Formula & Functional & Remark & Harmonic vibrational heat capacity per unit mass at 500 K [J g⁻¹ K⁻¹] & Harmonic vibrational heat capacity per unit mass at 600 K [J g⁻¹ K⁻¹] \\
\hline
amorphous Si86N14 at 2.344 g/cm³ & r2SCAN+rVV10 & a learned potential made the glass & 0.854 & 0.882 \\